When an O atom (neighbours Ga at 1.93 Å (which has 4 O), In at 2.11 Å (5 O), In at 2.20 Å (5 O)) in amorphous phase of InGaZnO4 (3 K/ps quench) (quenched structure 6, no defects, broadening of 1 eV, energy axis shifted so the ZnO peak matches experiment) is calculated with r2SCAN with a full core hole (remark: not checked against measurements; a learned potential made the glass), the O K-edge absorption cross section at the 1st of 5 peaks is 0.76 Mb, the O K-edge XAS peak cross-section (peak 2 of 5) is 0.68 Mb, the maximum cross-section of the 3rd of 5 peaks in the O K-edge absorption spectrum is 0.88 Mb, the O K-edge absorption cross section at the 4th of 5 peaks is 0.76 Mb and the O K-edge absorption cross section at the 5th of 5 peaks is 0.39 Mb.